[DFT-PBEsol] Sn2Bi3InSe8 (C2/m): bulk elastic modulus = 36 GPa
[DFT-HSE06] Sr2HfSe4 (P21/m): E_form = -1.8 eV per atom
[DFT-HSE06] GaAl5P4As2 (P3m1): calculated largest energy gap near the Fermi level = 1.854 eV, calculated gap between the highest occupied and lowest unoccupied levels = 1.854 eV
[DFT-r2SCAN] yttrium hexaboride (YB6) (Pm-3m): near-Fermi-level density of states (DOS, window half-width ≈ 0.4 eV) = 0.117 states/eV per atom